Calculated properties

compound; symmetry; case; theory; remark; Seebeck coefficient α for a doping density of 1e+18/cm³ at 900 K [uV/K]; Seebeck coefficient α for a doping density of 1e+19/cm³ at 900 K [uV/K]; Seebeck coefficient α for a doping density of 1e+20/cm³ at 900 K [uV/K]; Seebeck coefficient α for a doping density of 1e+21/cm³ at 900 K [uV/K]
3R-ZrCl2; R3m; holes; r2SCAN+SOC; The undoped crystal's own electrons and holes change the coefficient by 10 μV/K or more up to 10¹⁸ per cm³ at 900 K, and the second set's often at heavier doping and lower temperature too. Those values hang on the gap, and on giving electrons and holes the same relaxation time. r2SCAN usually makes a gap too narrow. HSE06 gives these bands a gap of 1.36 eV; 392; 494; 304; 119